Computed values

bare TiN(100), Cl atom (in ClH2Si; bonded to Si, and to Ti of the surface) of reacted SiH2Cl2 (split into ClH2Si (on Ti) and Cl (on Ti)), coverage 0.86 per nm² by PBEsol ΔSCF on r2SCAN+rVV10 geometries (remark: its lab check passed, but had no case like this; other products may be lower) => binding energy E$_{b}$ of the chlorine 2p3/2 level with respect to the Fermi energy after calibration to one experimental line 199.49 eV
CH$_{3}$CH$_{2}$CH$_{2}$CH$_{2}$/NiSi(111) with mixed Ni/Si termination by r2SCAN+rVV10//rev-vdW-DF2 (remark: the same calculation in rev-vdW-DF2 missed its lab check) => energy of formation from CH$_{4}$(g) and H$_{2}$(g) 1.43 eV
HfN in Fm-3m, randomly placed Cl atoms on N sites, 12.0 per 100 lattice sites, or 24% of the N sites by GGA-PBEsol (remark: the lattice partly rebuilt itself on relaxing; a cell changed shape, which a film might not allow; not fully relaxed) => crystal density 12.8 g/cm^3, (V − V$_{perfect}$)/V$_{perfect}$ at equal number of lattice sites (uncertainty ≥ 0.5 pp) 13.6 %
gas-phase dissociation AlMe2 → AlMe + CH3 by r2SCAN-D4//ωB97X-D3(BJ) (remark: not checked against measurements) => dissociation energy at 0 K 2.00 eV
OZn, substitutional Fe impurity at the Zn site, isotropic average, +1 charge state, 5 unpaired spins, electron-phonon scattering not included by r2SCAN + T-matrix and Boltzmann transport (remark: this method missed its lab check on dopants that give free carriers; the defect's scattering is probably a little low; leaves out scattering by the defect's spin or reorientation) => lattice thermal conductivity (LTC) with 1 × 10^17 defects/cm^3 at T = 300 K 48.1 W/m-K, lattice thermal conductivity at 300 K for a defect concentration of 1 × 10¹⁸ cm⁻³ 48.1 W/m-K, phonon contribution to the thermal conductivity at 300 K with 1 × 10¹⁹ defects per cm³ 47.7 W/m-K, lattice thermal conductivity (LTC) with 1 × 10^20 defects/cm^3 at T = 300 K 44.5 W/m-K, κ$_{L}$ at 300 K with 1 × 10²¹ defects/cm³ 30.3 W/m-K
glassy ZrF$_{4}$, reaction Zr* + F* + SiCl4(g) → ZrCl* + SiFCl3(g) at a top Zr atom (originally bonded to 6 F), 1.39 nm² surface cell by HSE06-D3(BJ)//r2SCAN+rVV10 (remark: not checked against measurements; one site of one small amorphous model) => energy change on ligand uptake -0.25 eV
B4C in Cm, S on C's site, on the 2a site with 6 B neighbours at a mean 1.74 Å by DD-RSH-CAM => highest stable defect charge state 2 e, lowest stable defect charge state -2 e
amorphous Si$_{3}$N$_{4}$ with surface densities of 4.3 NH$_{2}$ and 4.3 NH per nm², reaction [C4H10N]H* + Ru(EtCp)2 → [C4H10N]Ru(EtCp)* + EtCpH (Ru(EtCp)2 = bis(ethylcyclopentadienyl)ruthenium) at a full inhibitor layer of butylamine (bound by BuNH2 → C4H11N*; 1.7 per nm²), less one molecule per cell,, 1.16 nm² supercell by rev-vdW-DF2//r2SCAN+rVV10 (remark: not checked against measurements; from a constrained structure, not a true saddle; its edge-sharing tetrahedra may be unusually reactive; one patch of a glass that a learned potential made; the slab has a lower form) => saddle-point energy relative to the isolated reactants 3.87 eV, activation barrier from the adsorbed state 4.80 eV
gas-phase ion-pair formation e⁻ + GaH(OMe) → Ga(OMe)⁺ + H⁻ + e⁻ by PBE0-D3(BJ)//ωB97X-D3(BJ) (remark: not checked against measurements) => 0 K thermochemical limit for the reaction 9.30 eV
surface step CH$_{3}$CH$_{2}$C(O)CHCHCHCH* + O* → CH$_{3}$CHC(O)CHCHCHCH* + OH* on the (111) face of rhodium by r2SCAN+rVV10//rev-vdW-DF2 (remark: not checked against measurements; the slab's lower magnetic state isn't used) => reaction energy E$_{rxn}$, non-interacting separate adsorbates -0.29 eV
Nb(110) with a terrace F density of 3.3 per nm², etch step *NbO + *F → NbOF(g) (the Nb is an adatom, and takes F from the terrace), 1.23 nm² surface cell by r2SCAN+rVV10 (remark: the open-shell product is less sure) => ΔE$_{ZPE}$ for the reaction to the separated products -0.03 eV
monoclinic ZrO2(010) between TiN(001) electrodes with 5.5 more O per nm², N atom (bonded to 1 N at 1.37 Å and 3 Ti at 2.06 to 2.08 Å; bonded to the added N; in the electrode's outer plane) at interstitial N (0.7 Å outside the electrode's outer plane) in a stack by PBEsol ΔSCF on r2SCAN geometries (remark: atoms' shifts narrowly missed their lab check; one small model of the interface; includes a wider rearrangement of the stack) => binding energy of the nitrogen 1s core level from the Fermi energy, calibrated using one experimental line 397.56 eV, N 1s XPS peak shift on the binding-energy scale, measured from the mean position inside the defect-free electrode 0.16 eV, initial-state term of the N 1s XPS chemical shift, measured from the mean peak position within the electrode of the model without the defect -0.01 eV, screening term of ΔBE(N 1s) vs. avg. BE inside the electrode without the defect 0.17 eV
Si, substitutional C adjacent to substitutional Au, spin state with total moment 0 μB for defect charge +1 and 1 μB for defect charge 0 by HSE06 (remark: from an extrapolated curve; such barriers missed their lab check, and real ones can be far lower) => classical electron capture barrier at charge +1 from the configuration coordinate diagram 1.42 eV
a free-standing (110) film of 6 cation layers cut from tetragonal (P42/nmc) Hf0.5Zr0.5O2, indexed on a 3.6 × 3.6 × 5.2 Å cell, Hf and Zr in alternate planes, with 1 HCl taken up on each face per 26 Å² cell by LDA on r2SCAN+rVV10 geometries (remark: not checked against measurements) => energy of the parent bulk crystal relative to the bulk monoclinic (P21/c) phase 84.7 meV per cation
low-density a-InGaZnO$_{4}$ (ρ = 5.24 g/cm³), Ga atom (bonded to 4 O at 1.80 to 1.90 Å), defect-free, melt-quenched sample 1 by HSE06 on r2SCAN geometries (remark: such values missed their lab check; a learned potential made the glass; the sign means little, as η is near 1) => C_Q (e²qQ/h) of ⁷¹Ga -20.4 MHz
2H-WSe$_{2}$ (space group P63/mmc) with Ta replacing 4.17% of the W atoms (6.7×10²⁰ cm⁻³), layered bulk, neutral dopants in a periodic supercell, undoped r2SCAN+rVV10 lattice parameters, without SOC by HSE06 on r2SCAN+rVV10 geometries (remark: this method missed its lab check) => hole optical effective mass along c from the rigid bands of the pristine host at equal carrier density 1.18 m0, optical mass for E ⊥ c in the rigid-band model of the undoped crystal at matched hole density 0.664 m0